First-principles data

Within r2SCAN+rVV10, the reaction Ru(C5H5)* + H2 → RuH(C5H5)* + H* (with that H on an atom that held the fragment) on amorphous TiO2 with 4.1 OH per nm², carrying the product of O-H* + RuCp2 → O-Ru(C5H5)* + CpH (1.46 nm² cell) (remark: not checked against measurements; a lower path may exist; one patch of a glass that a learned potential made) is found to have a transition-state energy referenced to the reactants at infinite separation of 0.70 eV. Within rev-vdW-DF2//r2SCAN+rVV10, the reaction CoCp(CO)2 → Co(C5H5)(CO)* + CO* (CoCp(CO)2 = dicarbonyl(cyclopentadienyl)cobalt) at a full inhibitor layer of aniline (bound by aniline → C6H6N* + ½ H2; 2.0 per nm²) on clean (0001) surface of cobalt (1.47 nm² periodic slab model) (remark: not checked against measurements; the inhibitors move aside, over an unknown barrier; the top may be a constrained point on the way into the layer) is found to have a transition-state energy referenced to the reactants at infinite separation of -0.32 eV and an inhibitor-induced shift in transition-state energy (inhibited minus uninhibited surface, each at its best site) of 2.07 eV. The reaction Ru(tmm)(CO)3 → Ru(tmm)(CO)2* + CO* (Ru(tmm)(CO)3 = tricarbonyl(trimethylenemethane)ruthenium) at a full inhibitor layer of HCOOH (bound by HCOOH → CHO2* + ½ H2; 6.7 per nm²) on clean (111) surface of copper (1.48 nm² periodic slab model) was studied in rev-vdW-DF2//r2SCAN+rVV10 (remark: not checked against measurements; a lower path may exist; from a constrained structure, not a true saddle; the inhibitors move aside, over an unknown barrier), where its transition-state energy referenced to the reactants at infinite separation equals 1.50 eV, its activation barrier from the adsorbed state equals 1.94 eV and its inhibitor-induced shift in transition-state energy (inhibited minus uninhibited surface, each at its best site) equals 1.55 eV. The reaction Hf(NMe2)4 → HfC6H18N3* + C2H6N* (Hf(NMe2)4 = tetrakis(dimethylamido)hafnium) at a full inhibitor layer of butanethiol (bound by BuSH → C4H9S* + ½ H2; 5.0 per nm²) on Mo(110) with a (2×1) overlayer of 0.5 ML O in threefold hollow sites (1.82 nm² periodic slab model) was studied in rev-vdW-DF2//r2SCAN+rVV10 (remark: not checked against measurements; from a constrained structure, not a true saddle; the inhibitors move aside, over an unknown barrier), where its transition-state energy referenced to the reactants at infinite separation equals 5.75 eV and its activation barrier from the adsorbed state equals 6.36 eV. Within optB88-vdW//r2SCAN+rVV10, the reaction C8H18O3P* + H2 → OctPO3H2 + H* at a full inhibitor layer of octylphosphonic acid (bound by OctPO3H2 + NH2* → PC8H18O3* + NH3; 4.3 per nm²) on amorphous Si3N4 with 4.3 NH2 and 4.3 NH per nm² (1.16 nm² cell) (remark: r2SCAN+rVV10 missed its lab check on layers' densities and losses; its edge-sharing tetrahedra may be unusually reactive; one patch of a glass that a learned potential made; the slab has a lower form) is found to have a transition-state energy referenced to the reactants at infinite separation of 2.49 eV, a largest Ea from a path minimum of 2.21 eV, an energy of the adsorbed products relative to the separated reactants of 0.94 eV, a ΔE_rxn (separated reactants → separated products) of 3.64 eV and a ΔE_des (gaseous product) of 2.70 eV. Within optB88-vdW//r2SCAN+rVV10, the reaction [C5H7O2]* + Mo(CO)6 → [C5H7O2]Mo(CO)5* + CO at a full inhibitor layer of acetylacetone (enol) (bound by Hacac → C5H7O2* + ½ H2; 3.4 per nm²) on clean TiN(100) (1.78 nm² periodic slab model) (remark: not checked against measurements; from a constrained structure, not a true saddle) is found to have a transition-state energy referenced to the reactants at infinite separation of 3.71 eV. Within optB88-vdW//r2SCAN+rVV10, the reaction MoO2Cl2 → MoO2Cl2* (between the inhibitors) at a full inhibitor layer of ethanol (bound by EtOH → C2H5O* + ½ H2; 6.7 per nm²), less one molecule per cell, on clean (110) surface of tungsten (1.48 nm² periodic slab model) (remark: not checked against measurements; the inhibitors move aside, over an unknown barrier; the reference layer relaxed to a lower form; the top may be a constrained point on the way into the layer) is found to have a transition-state energy referenced to the reactants at infinite separation of -0.43 eV. Within rev-vdW-DF2//r2SCAN+rVV10, the reaction [C6H6N]* + HfCpCl3 → Cl* + [C6H6N]Hf(C5H5)Cl2 (HfCpCl3 = trichloro(cyclopentadienyl)hafnium) at a full inhibitor layer of aniline (bound by aniline + OH* → C6H6N* + H2O; 4.2 per nm²) on amorphous HfO2 with 6.7 OH per nm² (1.19 nm² cell) (remark: not checked against measurements; one patch of a glass that a learned potential made) is found to have a transition-state energy referenced to the reactants at infinite separation of 0.88 eV, an activation barrier from the adsorbed state of 1.42 eV, an energy of the adsorbed products relative to the separated reactants of -0.66 eV and a ΔE_rxn (separated reactants → separated products) of 0.08 eV. The reaction O-H* + Ru(EtCp)2 → O-Ru(EtCp)* + EtCpH (Ru(EtCp)2 = bis(ethylcyclopentadienyl)ruthenium) at a full inhibitor layer of (tert-butyl)(dimethylamino)dimethylsilane (bound by SiMe2(tBu)(NMe2) + H* → SiC6H15* + C2H7N; 2.1 per nm²), less one molecule per cell, on a-SiO2 slab with 4.1 surface OH per nm² (1.45 nm² periodic slab model) was studied in ωB97M-V//r2SCAN+rVV10 (remark: not checked against measurements; a higher saddle may lie on the way; an unconfirmed saddle; one patch of a glass that a learned potential made; the slab has a lower form), where its transition-state energy referenced to the reactants at infinite separation equals 1.56 eV and its activation barrier from the adsorbed state equals 2.62 eV. Within optB88-vdW//r2SCAN+rVV10, the reaction Ru(dmbd)(CO)3 → Ru(dmbd)(CO)2* + CO* (Ru(dmbd)(CO)3 = tricarbonyl(2,3-dimethylbutadiene)ruthenium) on clean NiAl(110) (0.92 nm² periodic slab model) (remark: r2SCAN+rVV10 missed its lab check on barriers; a higher saddle may lie on the way) is found to have a transition-state energy referenced to the reactants at infinite separation of -1.16 eV. Within rev-vdW-DF2//r2SCAN+rVV10, the reaction Si2H6 → SiH2(SiH3)* + H* (with one of the surface's OH pulled off it and onto the Si, so that the unit has no bond to the surface) on amorphous Al2O3 with 7.2 OH per nm² (1.11 nm² cell) (remark: r2SCAN+rVV10 missed its lab check on barriers; a lower path may exist; one patch of a glass that a learned potential made; the saddle may be that of another motion; the slab has a lower form) is found to have a transition-state energy referenced to the reactants at infinite separation of 0.87 eV. The reaction Mo(PhEt)* + H2 → MoH(PhEt·H)* on AlN(0001), with NH2 on three in four of the top Al atoms and NH3 on the rest, carrying the product of Mo(PhEt)2 → Mo(PhEt)* + PhEt (1.00 nm² periodic slab model) was studied in optB88-vdW//r2SCAN+rVV10 (remark: not checked against measurements; a higher saddle may lie on the way; a lower path may exist; its electronic state is in doubt; the polar slab has an unscreened field; the precursor's own reaction is doubtful; the reference surface relaxed to a lower form), where its transition-state energy referenced to the reactants at infinite separation equals 0.68 eV. The reaction [C4H9Si]H* + HfCl4 → [C4H9Si]HfCl3* + HCl at a full inhibitor layer of butylsilane (bound by SiH3(nBu) → SiC4H10* + H2; 6.3 per nm²), less one molecule per cell, on bare Ru(0001) (1.57 nm² cell) was studied in rev-vdW-DF2//r2SCAN+rVV10 (remark: not checked against measurements; from a constrained structure, not a true saddle; the reference layer relaxed to a lower form; the top may be a constrained point on the way into the layer), where its transition-state energy referenced to the reactants at infinite separation equals 2.61 eV. Within optB88-vdW//r2SCAN+rVV10, the reaction O-[C6H11]* + Ru(EtCp)2 → O-Ru(EtCp)* + [C6H11]EtCp (Ru(EtCp)2 = bis(ethylcyclopentadienyl)ruthenium) at a full inhibitor layer of 3-hexyne (bound by hexyne + H* → C6H11*; 2.8 per nm²), less one molecule per cell, on Cu2O(100) with bridging OH at an areal density of 5.6/nm², standing in for copper's native oxide (1.43 nm² periodic slab model) (remark: not checked against measurements; from a constrained structure, not a true saddle) is found to have a transition-state energy referenced to the reactants at infinite separation of 2.62 eV and an activation barrier from the adsorbed state of 3.94 eV. Within rev-vdW-DF2//r2SCAN+rVV10, the reaction Ru(C6H6)(chd) → C12H13Ru* + H* (by C-H scission; Ru(C6H6)(chd) = (benzene)(1,3-cyclohexadiene)ruthenium) on bare TiSi2 (C54) (001) (1.57 nm² periodic slab model) (remark: r2SCAN+rVV10 missed its lab check on barriers; a higher saddle may lie on the way; the slab has a lower form) is found to have a transition-state energy referenced to the reactants at infinite separation of -2.33 eV. The reaction MoO2(acac)* + H2 → MoHO(OH)(acac)* on amorphous MoO3 with 4.1 OH per nm² (a model of molybdenum's native oxide), carrying the product of O-H* + MoO2(acac)2 → O-MoO2(acac)* + Hacac (1.46 nm² periodic slab model) was studied in r2SCAN+rVV10 (remark: not checked against measurements; one patch of a glass that a learned potential made; the precursor's own reaction is doubtful), where its transition-state energy referenced to the reactants at infinite separation equals 1.74 eV and its energy of the adsorbed products relative to the separated reactants equals 0.57 eV.